Calculated properties

## tetragonal SnTiO4 in I4_1md, conduction electrons
r²SCAN+SOC results
maximum power factor divided by relaxation time at 300 K: 4.7 ×10¹⁰ W/(m K² s)
maximum power factor divided by relaxation time at 600 K: 13 ×10¹⁰ W/(m K² s)
maximum power factor divided by relaxation time at 900 K: 23 ×10¹⁰ W/(m K² s)

## cubic AlRuCoTi in F-43m, conduction electrons
r²SCAN+SOC results
remark: The undoped crystal's own electrons and holes change the coefficient by 10 μV/K or more up to 10¹⁹ per cm³ at 300 K, up to 10²⁰ at 600 K and up to 10²¹ at 900 K, and the second set's often at heavier doping and lower temperature too. Those values, of which some even have their sign reversed, hang on the gap, and on giving electrons and holes the same relaxation time. HSE06 gives these bands a gap of 0.80 eV
maximum power factor divided by relaxation time at 300 K: 43 ×10¹⁰ W/(m K² s)
maximum power factor divided by relaxation time at 600 K: 80 ×10¹⁰ W/(m K² s)
maximum power factor divided by relaxation time at 900 K: 100 ×10¹⁰ W/(m K² s)

## orthorhombic mercury(I) tellurite in Pma2, conduction electrons
r²SCAN+SOC results
maximum power factor per unit relaxation time (PF/τ) for Seebeck magnitudes ≥ 100 μV/K at 300 K: 3.6 ×10¹⁰ W/(m K² s)

## InF3 in R-3c, electrons
r²SCAN+SOC results
maximum power factor divided by relaxation time at 300 K: 3.0 ×10¹⁰ W/(m K² s)
maximum power factor divided by relaxation time at 600 K: 8.3 ×10¹⁰ W/(m K² s)
maximum power factor divided by relaxation time at 900 K: 15 ×10¹⁰ W/(m K² s)

## monoclinic WYN3 in P2_1/m, p-type conduction
r²SCAN+SOC results
maximum power factor divided by relaxation time at 300 K: 22 ×10¹⁰ W/(m K² s)
maximum power factor divided by relaxation time at 600 K: 44 ×10¹⁰ W/(m K² s)
maximum power factor divided by relaxation time at 900 K: 56 ×10¹⁰ W/(m K² s)

## monoclinic AuAsO3 in C2/m, conduction electrons
HSE06+SOC results
maximum power factor divided by relaxation time at 300 K: 2.8 ×10¹⁰ W/(m K² s)
maximum power factor divided by relaxation time at 600 K: 7.5 ×10¹⁰ W/(m K² s)
maximum power factor divided by relaxation time at 900 K: 14 ×10¹⁰ W/(m K² s)

## rhombohedral Bi3O4F in R-3m, conduction electrons
r²SCAN+SOC results
maximum power factor divided by relaxation time at 300 K: 34 ×10¹⁰ W/(m K² s)
maximum power factor divided by relaxation time at 600 K: 62 ×10¹⁰ W/(m K² s)
maximum power factor divided by relaxation time at 900 K: 76 ×10¹⁰ W/(m K² s)

## TmBi2O4Cl in P4/mmm, electrons
HSE06 hybrid DFT results
maximum power factor divided by relaxation time at 300 K: 2.3 ×10¹⁰ W/(m K² s)
maximum power factor divided by relaxation time at 600 K: 6.4 ×10¹⁰ W/(m K² s)
maximum power factor divided by relaxation time at 900 K: 12 ×10¹⁰ W/(m K² s)

## orthorhombic La4O4Se2S in Amm2, conduction electrons
HSE06+SOC results
maximum power factor per unit relaxation time (PF/τ) for Seebeck magnitudes ≥ 100 μV/K at 300 K: 11 ×10¹⁰ W/(m K² s)

## orthorhombic TlNa3O2 in Pnma, conduction electrons
r²SCAN+SOC results
maximum power factor divided by relaxation time at 300 K: 7.9 ×10¹⁰ W/(m K² s)
maximum power factor divided by relaxation time at 600 K: 17 ×10¹⁰ W/(m K² s)
maximum power factor divided by relaxation time at 900 K: 25 ×10¹⁰ W/(m K² s)

## trigonal MoScLaO6 in P312, p-type conduction
HSE06+SOC results
maximum power factor divided by relaxation time at 300 K: 17 ×10¹⁰ W/(m K² s)
maximum power factor divided by relaxation time at 600 K: 26 ×10¹⁰ W/(m K² s)
maximum power factor divided by relaxation time at 900 K: 31 ×10¹⁰ W/(m K² s)

## triclinic ZrMg4N4 in P-1, conduction electrons
r²SCAN+SOC results
maximum power factor divided by relaxation time at 300 K: 2.7 ×10¹⁰ W/(m K² s)
maximum power factor divided by relaxation time at 600 K: 7.3 ×10¹⁰ W/(m K² s)
maximum power factor divided by relaxation time at 900 K: 13 ×10¹⁰ W/(m K² s)

## monoclinic MgCu2SiSe2S2 in C2, conduction electrons
HSE06+SOC results
maximum power factor per unit relaxation time (PF/τ) for Seebeck magnitudes ≥ 100 μV/K at 300 K: 1.9 ×10¹⁰ W/(m K² s)
maximum power factor per unit relaxation time (PF/τ) for Seebeck magnitudes ≥ 100 μV/K at 600 K: 5.1 ×10¹⁰ W/(m K² s)

## GaF2 in C2/c, electrons
r²SCAN+SOC results
maximum power factor divided by relaxation time at 300 K: 3.1 ×10¹⁰ W/(m K² s)
maximum power factor divided by relaxation time at 600 K: 8.7 ×10¹⁰ W/(m K² s)
maximum power factor divided by relaxation time at 900 K: 16 ×10¹⁰ W/(m K² s)

## tetragonal LiRbS in P4/nmm, conduction electrons
HSE06+SOC results
maximum power factor divided by relaxation time at 300 K: 2.4 ×10¹⁰ W/(m K² s)
maximum power factor divided by relaxation time at 600 K: 6.5 ×10¹⁰ W/(m K² s)
maximum power factor divided by relaxation time at 900 K: 12 ×10¹⁰ W/(m K² s)

## tetragonal ZnCuAgGeTe4 in I-4, p-type conduction
HSE06+SOC results
maximum power factor per unit relaxation time (PF/τ) for Seebeck magnitudes ≥ 100 μV/K at 300 K: 4.0 ×10¹⁰ W/(m K² s)
maximum power factor per unit relaxation time (PF/τ) for Seebeck magnitudes ≥ 100 μV/K at 600 K: 14 ×10¹⁰ W/(m K² s)
maximum power factor per unit relaxation time (PF/τ) for Seebeck magnitudes ≥ 100 μV/K at 900 K: 31 ×10¹⁰ W/(m K² s)

## orthorhombic SnBa3TeS4 in Cmcm, p-type conduction
HSE06+SOC results
maximum power factor divided by relaxation time at 300 K: 14 ×10¹⁰ W/(m K² s)
maximum power factor divided by relaxation time at 600 K: 24 ×10¹⁰ W/(m K² s)
maximum power factor divided by relaxation time at 900 K: 27 ×10¹⁰ W/(m K² s)

## tetragonal Al2Te5 in I4/m, conduction electrons
HSE06+SOC results
maximum power factor per unit relaxation time (PF/τ) for Seebeck magnitudes ≥ 100 μV/K at 300 K: 6.2 ×10¹⁰ W/(m K² s)

## tetragonal Ga3Ru in P4_2/mnm, p-type conduction
HSE06+SOC results
maximum power factor per unit relaxation time (PF/τ) for Seebeck magnitudes ≥ 100 μV/K at 600 K: 25 ×10¹⁰ W/(m K² s)

## tetragonal In2Ca4N in I4_1/amd, p-type conduction
r²SCAN+SOC results
remark: The undoped crystal's own electrons and holes change the coefficient by 10 μV/K or more up to 10²⁰ per cm³ at 300 K, up to 10²¹ at 600 K and up to 10²¹ at 900 K, and the second set's often at heavier doping and lower temperature too. Those values hang on the overlap, and on giving electrons and holes the same relaxation time. r2SCAN can close a real gap. HSE06 gives these bands no gap
maximum power factor divided by relaxation time at 300 K: 3.1 ×10¹⁰ W/(m K² s)
maximum power factor divided by relaxation time at 600 K: 7.2 ×10¹⁰ W/(m K² s)
maximum power factor divided by relaxation time at 900 K: 12 ×10¹⁰ W/(m K² s)

## tetragonal CaSr3F8 in I4/mmm, p-type conduction
r²SCAN+SOC results
maximum power factor divided by relaxation time at 300 K: 37 ×10¹⁰ W/(m K² s)
maximum power factor divided by relaxation time at 600 K: 49 ×10¹⁰ W/(m K² s)
maximum power factor divided by relaxation time at 900 K: 50 ×10¹⁰ W/(m K² s)

## monoclinic Ba3AsN in C2/m, p-type conduction
r²SCAN+SOC results
maximum power factor per unit relaxation time (PF/τ) for Seebeck magnitudes ≥ 100 μV/K at 300 K: 2.4 ×10¹⁰ W/(m K² s)
maximum power factor per unit relaxation time (PF/τ) for Seebeck magnitudes ≥ 100 μV/K at 600 K: 18 ×10¹⁰ W/(m K² s)

## triclinic NH4Ge3O8B in P-1, p-type conduction
HSE06+SOC results
remark: The holes are so heavy that they may hop rather than move in bands, which the calculation assumes
maximum power factor divided by relaxation time at 300 K: 2.3 ×10¹⁰ W/(m K² s)
maximum power factor divided by relaxation time at 600 K: 1.7 ×10¹⁰ W/(m K² s)
maximum power factor divided by relaxation time at 900 K: 1.5 ×10¹⁰ W/(m K² s)

## Ca2LaSbO6 in P21/c, electrons
HSE06+SOC results
maximum power factor per unit relaxation time (PF/τ) for Seebeck magnitudes ≥ 100 μV/K at 300 K: 4.6 ×10¹⁰ W/(m K² s)